Calculated properties

At the r2SCAN with HSE06's shift level, amorphous Sb47Se33Te20 (remark: a learned potential made the glass; this method failed a lab check: Tauc gap, between like materials) shows a theoretical E_g (Tauc) of 0.873 eV.

According to r2SCAN+rVV10 with HSE06 band edges, AgInS2 (110) (I-42d) deposited on TlBr (110) (Pm-3m) (remark: this method missed its lab check) has a conduction band offset of AgInS2 with respect to TlBr of 0.10 eV.

At the r2SCAN with HSE06 band edges level, a S_{F} center in Ba2WO3F4 (space group Cc, no. 9) (site 4a at 0.46 0.17 0.19, in the growth that favours it most) shows a ΔE_f(q = +2) with the Fermi energy at the VBM of -3.06 eV.

At the HSE06 level, Cr on In's site in In2AsP (space group P-4m2) shows an E(0/−1) - E_VBM of 0.75 eV and an E_CBM - E(0/−1) of 0.14 eV.

At the r²SCAN level, Pt6ZnGa8 (space group R-3) shows a main component V_zz of the EFG tensor at Pt of -3.80 ×10²¹ V/m² and an EFG asymmetry (Pt) of 0.65.

At the r2SCAN with HSE06 band edges level, a Tb_{Ca} center in triclinic CaGe2O5 (in the growth that favours it most) (remark: further charges may be stable) shows a ΔE_f(q = -1) with the Fermi energy at the VBM of 7.01 eV.

At the r²SCAN level, MgSn2O3 (space group Pnma, no. 62) shows a polaron mass for holes of 0.97 m₀.

At the r2SCAN with HSE06 band edges level, a Mn_{Zn} center in zinc aluminate spinel (in the growth that favours it most) shows a ΔE_f(q = 0) with the Fermi energy at the VBM of 0.03 eV.

At the r2SCAN+U+rVV10 level, KNaFe2I8 (space group C2/m) shows a Fe-site μ_spin magnitude (incl. SOC) of 3.82 μ_B.

According to G0W0 and the Bethe-Salpeter equation, for the lowest exciton, which may be dark or indirect, CsCuS6 (space group P-1, no. 2) (on the r2SCAN+rVV10 structure) (remark: estimated for the indirect exciton, with the direct one at 1.98 eV) has a theoretical E_g^opt of 1.82 eV. In the lab, CsCuS6 (P-1) shows a band gap of 2.2 eV.

According to DD-RSH-CAM, F on Se's site in LaSe2 (space group P21/c) (site 4e at 0.5 0.68 0.38) has an E(+1/−1) - E_VBM of 0.19 eV and an E_CBM - E(+1/−1) of 0.39 eV.

At the r2SCAN+rVV10 with HSE06 band edges level, 4H SiC(0001)A on R-3 MgPSe3(0001) shows a valence band offset of SiC with respect to MgPSe3 of -1.54 eV and a conduction band offset of SiC with respect to MgPSe3 of -1.40 eV.

At the r²SCAN level, ordered VGa0.25Al0.75 (space group C2/m, no. 12) shows a distance to the convex hull of 32 meV atom⁻¹.

At the r²SCAN level, Ba5Zn4 (space group C2/m, no. 12) shows a nearest-neighbour Zn–Zn distance of 2.52 Å and a closest Ba–Zn contact distance of 3.38 Å.

At the HSE06 level, Rb4PuO5 (space group I4/m, no. 87) shows a theoretical band gap of 2.85 eV.

According to r2SCAN + spin-orbit coupling, Ti4InSb (space group C2/m, no. 12) has a magnetocrystalline anisotropy energy per unit volume of 0.041 MJ/m³ and a magnetocrystalline anisotropy (MCA) of 0.0071 meV per magnetic atom.

According to HSE06, a C_{i} center in a-Si–N (42.9 at.% Si and 57.1 at.% N) (mean over sites) (remark: this method missed its lab check in oxides; a learned potential made the glass; only 1 of 6 sites gave a value) has a vertical defect level above E_v, charge state +3 to +2 of 0.92 eV and a vertical CTL (+3 → +2) depth from the CBM of 3.51 eV.

According to r²SCAN, Mn2RhIr6 (space group C2/m, no. 12) has an EFG asymmetry (Rh) of 0.74.

At the r2SCAN+rVV10 and r2SCAN level, Al2SiTe (space group I-42d, no. 122) shows a polaron mass for holes of 0.41 m₀.

According to r²SCAN, Ir-193 Mossbauer data on Zr3RuIr2Ga3 (space group P-62m, no. 189) has a Mössbauer quadrupole splitting of iridium of 5.68 mm/s, a main component V_zz of the EFG tensor at Ir of 36.8 ×10²¹ V/m² and an EFG asymmetry (Ir) of 0.00.

According to r2SCAN+U, EuAsO2Cl (space group P2_1/m, no. 11) has a Curie point temperature of 3.9 K, a T_MFA of 6.6 K, an asymptotic Curie temperature of 6.6 K, a magnon band width of 0.78 meV, a spin-wave stiffness constant D of 1.3 meV Å² and an exchange constant A of 0.04 pJ/m.

According to r2SCAN+rVV10 shifted to the HSE06 gap, CsRuSe2 (space group C2/c, no. 15) has a direct optical absorption coefficient α at λ = 589 nm of 23 per μm.

According to r²SCAN, Zr3PtAl3Si2 (space group P-62m) has a main component V_zz of the EFG tensor at Pt of -3.47 ×10²¹ V/m² and an EFG asymmetry (Pt) of 0.00.

According to r2SCAN + spin-orbit coupling, FeNiIr4Ga2 (space group P4/mmm, no. 123) has a magnetocrystalline anisotropy energy per unit volume of 2.92 MJ/m³, a magnetocrystalline anisotropy (MCA) of 0.98 meV per magnetic atom, a magnetic anisotropy field H_K of 11 T, a hardness parameter κ of 2.75 and a theoretical (BH)_max of 96 kJ/m³.

According to r²SCAN, AgP2O6 (space group Cmcm, no. 63) (at 600 K) has a median mean free path of heat carriers of 2.6 nm, a median group speed of heat-conducting phonon modes of 3.0 km s⁻¹ and a median relaxation time τ of the heat carriers of 0.67 ps.

At the r2SCAN + spin-orbit coupling level, Fe3Co (space group P-1, no. 2) shows a Co orbital moment for magnetization along [−0.14 1 −0.95] of 0.072 μ_B and a Co orbital moment for magnetization along [−0.18 0.89 1] of 0.070 μ_B.

At the r2SCAN+U level, Cr2TiO4 (space group I4_1/amd, no. 141) shows a one-dimensional rms displacement of Cr atoms at 0 K of 0.045 Å, a one-dimensional rms displacement of Ti atoms at 0 K of 0.041 Å and a one-dimensional rms displacement of O atoms at 0 K of 0.061 Å.

At the r²SCAN level, Ca2Pd2Au (space group Immm) shows a main component V_zz of the EFG tensor at Au of 26.9 ×10²¹ V/m², an EFG asymmetry (Au) of 0.79, an Au quadrupolar coupling constant C_Q (absolute value) of 356 MHz and an Au NQR frequency ν_NQR (highest line) of 196 MHz.

At the HSE06 + spin-orbit coupling level, conduction-band electrons in Cs2MgFe(CN)6 (cesium magnesium hexacyanoferrate(II)) (space group Fm-3m, no. 225) shows a S (300 K, doping 1e+18 cm⁻³) of -640 μV K⁻¹, a S (300 K, doping 1e+19 cm⁻³) of -442 μV K⁻¹, a S (300 K, doping 1e+20 cm⁻³) of -251 μV K⁻¹ and a S (300 K, doping 1e+21 cm⁻³) of -101 μV K⁻¹.

At the r²SCAN level, Sr2PtAu (space group Amm2, no. 38) shows a main component V_zz of the EFG tensor at Pt of 11.4 ×10²¹ V/m², an EFG asymmetry (Pt) of 0.54, a main component V_zz of the EFG tensor at Au of 17.6 ×10²¹ V/m², an EFG asymmetry (Au) of 0.59, an Au quadrupolar coupling constant C_Q (absolute value) of 233 MHz and an Au NQR frequency ν_NQR (highest line) of 123 MHz.

At the r2SCAN+rVV10 level, PdS2O6F2 (palladium(II) fluorosulfate) (space group P-3, no. 147) (at 300 K) shows a phononic part of the thermal conductivity for heat flow along the crystallographic a axis of 2.4 W/(m·K), a b-direction phonon thermal conductivity k_ph of 2.4 W/(m·K) and a lattice thermal conductivity κ_l in the c direction of 0.88 W/(m·K).

At the r²SCAN level, Ir-193 Mossbauer data on Hf4IrCu (space group P4/mmm, no. 123) shows a Mössbauer quadrupole splitting of iridium of -1.51 mm/s, a main component V_zz of the EFG tensor at Ir of -9.80 ×10²¹ V/m² and an EFG asymmetry (Ir) of 0.00.